Computed values

[DFT-PBEsol] orthorhombic nickel germanide(010) slab [Pnma, no. 62], d_slab = 8.6 Å: surface energy σ = 1.75 J/m²
[DFT-PBE] WPt [P4/mmm, no. 123], neutral W monovacancy (V(W)), W-rich environment, 32 atoms per supercell: E_form = 1.26 eV